First-principles data

According to B3LYP-D4/C-PCM, the TS of water-induced Ge–Si bond cleavage in GeH2(SiH3)–SiH3, a SiGe cluster model, in aqueous solution (no further explicit waters, etchant at 1 mol/L, direct path with no adduct; at this point: Ge-O forms, Ge-Si breaks and H transfer) has an internuclear distance of the scissile Ge–Si bond to the leaving group of 3.108 Å, an unsigned wavenumber of the imaginary mode of 214 cm^-1, a Ge-O distance (forming bond) of 2.051 Å and an angle between the forming bond and the leaving-group bond of 73 °. According to B3LYP-D4/C-PCM, the second intermediate in the aqueous oxidation of the Ge-Si bond of Ge(OH)2F-SiH3 (a cluster model of SiGe) by peracetic acid (3 further explicit waters, etchant at 1 mol/L, multistep oxidation; at this point: with the bond whole) has an internuclear distance of the scissile Ge–Si bond to the leaving group of 2.492 Å.